First-principles data

Within PBE, a neutral F interstitial in Ca3PbF8 [P4/mmm] (24-atom cell) is found to have a largest spin moment on one atom of 0.173 μB.
An isolated sheet of V2Cl3Br3 was studied in PBE, where its largest spin moment on one atom equals 1.770 μB.